DFT results

Within DFT-HSE06, gallium chromium plutonium oxide (Ga₂CrPuO₈) (Cmmm) is found to have a computed band gap of 1.67 eV.

calcium mercury chloride (Ca₂HgCl₆) (C2/m) was studied in DFT-HSE06, where its computed band gap equals 3.78 eV.

Ni3Co3Te8 (R-3m) was studied in DFT-r2SCAN, where its absorption of a small sphere in water (400 to 700 nm) equals 18 μm²/μm³ and its absorption of a small sphere in water (700 to 1350 nm) equals 5.7 μm²/μm³.

Within DFT-r2SCAN, intermetallic Ca₃RuIn₃Sn₂ (P6̄2m) is found to have a plasma frequency of 2.72 eV, a rms Fermi velocity of 3.38 ×10⁵ m/s, a resistivity times mean free path of 24.9 ×10⁻¹⁶ Ω m², a lowest plasma frequency of 2.01 eV, a highest plasma frequency of 3.76 eV and a resistivity times mean free path along best axis of 13.9 ×10⁻¹⁶ Ω m².

intermetallic W₃Al₈ (C2/m) was studied in DFT-r2SCAN, where its shear modulus equals 121 GPa, its Young's modulus equals 290 GPa, its Poisson ratio equals 0.20, its density equals 7.77 g/cm³, its hydrostatic bulk modulus equals 163 GPa and its universal anisotropy index equals 0.26.

CsAgTiTe3 (P21/m) was studied in r2SCAN+rVV10, where its mean Bader basin volume (Cs) equals 38.0 Å³, its mean Bader basin volume (Ag) equals 21.1 Å³, its mean Bader basin volume (Ti) equals 11.3 Å³ and its mean Bader basin volume (Te) equals 40.3 Å³.

Within DFT-r2SCAN, intermetallic Hf₃ZrPd₂ (P4mm) is found to have an elastic constant (C11) of 230 GPa, an elastic constant (C12) of 88.0 GPa, an elastic constant (C13) of 117 GPa, an elastic constant (C33) of 160 GPa, an elastic constant (C44) of 71.0 GPa and an elastic constant (C66) of 58.2 GPa.

Heusler Ni₂MnSn (Fm3̄m) was studied in DFT-r2SCAN, where its nearest neighbours (Ni–Mn) equals 2.61 Å and its nearest neighbours (Ni–Sn) equals 2.61 Å.

Within DFT-r2SCAN, ThMgPd2Ge2 (P-3m1) is found to have a states at the Fermi level of 0.50 per eV per atom.

intermetallic MnPd₅Au₂ (Pbam) was studied in DFT-r2SCAN, where its states at the Fermi level equals 0.54 per eV per atom.

ytterbium bismuth oxide (YbBiO₄) (P2/c) was studied in DFT-r2SCAN, where its distance to the next valence band of its spin equals 0.02 eV.

barium molybdenum oxide (BaMoO₃) (Cm) was studied in r2SCAN+U, where its nearest neighbours (Mo–O) equals 1.97 Å and its nearest neighbours (Ba–O) equals 2.88 Å.

ruthenium rhodium zinc germanide (RuRhZnGe) (F4̄3m) was studied in DFT-r2SCAN, where its volume equals 13.3 Å³ per atom.

La2Fe (C2/m) was studied in DFT-r2SCAN, where its site moments (Fe) equals 2.53 μB.

Within r2SCAN+rVV10, potassium mercury zinc bromide (K₂HgZnBr₆) (R3) is found to have an electron mass (in the ab plane) of 0.43 m_e and an electron mass (along c) of 0.53 m_e.

MnB₂I₈ (C2/m) was studied in DFT-HSE06, where its computed band gap equals 3.12 eV.